{"compound": "Sr2PbO4-type cadmium stannate", "method": "r2SCAN meta-GGA", "number of 4d electrons per cadmium atom in filled states": 9.9, "centroid of the occupied Cd 4d PDOS (E_VBM = 0) [eV]": -6.41, "number of 5s electrons per tin atom in filled states": 0.7, "centroid of the occupied Sn 5s PDOS (E_VBM = 0) [eV]": -6.04, "number of 5p electrons per tin atom in filled states": 0.9, "centroid of the occupied Sn 5p PDOS (E_VBM = 0) [eV]": -3.44}
{"compound": "Au3Al", "space_group": "C2/m", "method": "r2SCAN meta-GGA", "unscreened Drude ħω_p [eV]": 7.25, "lowest principal unscreened plasma frequency [eV]": 6.37, "plasmonic figure of merit −ε′/ε″ at 633 nm": 0.83, "solar absorptance at zero transmittance [%]": 27, "luminous transmittance of a 10 nm thick film [%]": 29, "hyperbolic spectral bandwidth Δ(ħω) [eV]": 0.00}
{"compound": "RbCsGeS3", "space_group": "No. 12", "method": "r2SCAN+rVV10", "conduction-band density-of-states effective mass [m0]": 1.5, "300 K effective density of conduction-band states NC [cm^-3]": 4.6e+19, "energy separation between the two lowest conduction bands [eV]": 0.67, "hole effective mass mp* [m0]": 3.9, "m*_DOS,h [m0]": 3.8, "300 K effective density of valence-band states NV [cm^-3]": 1.9e+20}
{"compound": "La2NiAu3Ga4", "space_group": "P-4m2", "method": "r2SCAN meta-GGA", "atomic volume [Å³ per atom]": 20}
{"compound": "MoTl3F6", "space_group": "No. 166", "method": "HSE06 hybrid DFT", "largest sphere-integrated Mo moment magnitude [Bohr magnetons]": 1.77}
{"compound": "Cu2Mg2LaGe2", "space_group": "No. 166", "method": "r2SCAN meta-GGA", "color coordinate L*": 71, "CIELAB a*": 6, "CIE 1976 b* coordinate": -8, "CIELAB chroma C*": 10}
{"compound": "FeAgF4", "space_group": "No. 63", "method": "r2SCAN+U", "magnetic moment per atom [μB per atom]": 0.0}
{"compound": "RhK2S2", "space_group": "No. 71", "method": "r2SCAN meta-GGA", "a-axis hole effective mass [m0]": 0.82, "effective mass of holes in the c direction [m0]": 23}
{"compound": "HgAgTeI", "space_group": "No. 160", "method": "r2SCAN+rVV10", "principal EFG component Vzz at the Ag site [×10²¹ V/m²]": -3.86, "EFG asymmetry parameter η at the Ag site": 0.00, "principal EFG component Vzz at the Te site [×10²¹ V/m²]": -22.8, "EFG asymmetry parameter η at the Te site": 0.00, "principal EFG component Vzz at the I site [×10²¹ V/m²]": 5.05, "EFG asymmetry parameter η at the I site": 0.00}
{"compound": "C10H22", "space_group": "P-1", "method": "HSE06 hybrid DFT", "calculated band gap Eg [eV]": 8.1}
{"compound": "Nb2NiOsSn2", "space_group": "I-42d", "method": "r2SCAN shifted to the HSE06 gap", "ordinary-ray index of refraction at a wavelength of 589 nm": 4.98, "refractive index n in the crystallographic c direction at λ = 589 nm": 5.68}
{"compound": "Zn2PdTi5", "space_group": "No. 139", "method": "r2SCAN meta-GGA", "average Bader charge of Ti [e]": 0.83, "average Bader charge of Pd [e]": -2.16, "average Bader charge of Zn [e]": -1.00}
{"compound": "PtSrSb", "space_group": "No. 194", "method": "r2SCAN+rVV10", "shortest Pt–Sb bond length [angstrom]": 2.60, "shortest Sr–Pt bond length [angstrom]": 3.43, "shortest Sr–Sb bond length [angstrom]": 3.44}
{"compound": "ZrHf2Ge", "space_group": "No. 63", "method": "r2SCAN meta-GGA", "hyperbolic spectral bandwidth Δ(ħω) [eV]": 0.00, "average interband contribution to Im(ε) in the 800–2500 nm range": 26}
{"compound": "Sn2MgLa", "space_group": "No. 123", "method": "r2SCAN meta-GGA", "number of 5p electrons per tin atom in filled states": 2.8, "barycentre of the filled part of the Sn 5p band referenced to the Fermi energy [eV]": -2.34}
{"compound": "Zn2Zr2Sc", "space_group": "No. 63", "method": "r2SCAN meta-GGA", "shortest Zr–Zn bond length [angstrom]": 2.80, "shortest Sc–Zn bond length [angstrom]": 2.88}
{"compound": "FeMn3Na3S8", "space_group": "No. 166", "method": "r2SCAN meta-GGA", "Mn magnetic moment [Bohr magnetons]": 3.52, "Fe magnetic moment [Bohr magnetons]": -3.72}
{"compound": "Ca2Zn3Ga4Si", "space_group": "P-4m2", "method": "r2SCAN meta-GGA", "real permittivity ε′ at 633 nm": 2.8, "imaginary part of the relative permittivity at 633 nm": 25}
{"compound": "CaPuO2Br", "space_group": "P21/m", "method": "r2SCAN+U", "shortest Pu–O bond length [angstrom]": 2.18, "shortest Ca–O bond length [angstrom]": 2.27, "shortest Ca–Br bond length [angstrom]": 3.07}
{"compound": "TiNa2F5", "space_group": "No. 14", "method": "r2SCAN+U", "magnetic moment per atom [μB per atom]": 0.1}
{"compound": "Ba3Ag2Te4", "space_group": "C2/m", "method": "r2SCAN+rVV10", "number of 5p electrons per tellurium atom in filled states": 5.3, "centroid of the occupied Te 5p PDOS (E_VBM = 0) [eV]": -1.66}
{"compound": "Ni2Y", "space_group": "No. 227", "method": "r2SCAN meta-GGA", "wavelength at the reflectance minimum [nm]": 460, "dip reflectance [%]": 52}
{"compound": "C12H10Br2N2Zn", "space_group": "No. 2", "method": "r2SCAN+rVV10", "hole effective mass along [1−1−1] [m0]": 1.6, "effective mass of holes at an angle of 25° to [111] [m0]": 3.1, "effective mass of holes at an angle of 10° to [01−1] [m0]": 40}
{"compound": "perovskite barium hafnium sulfide", "method": "r2SCAN meta-GGA", "single-crystal elastic constant C44 [GPa]": 36.5, "single-crystal elastic constant C55 [GPa]": 31.6, "single-crystal elastic constant C66 [GPa]": 46.1}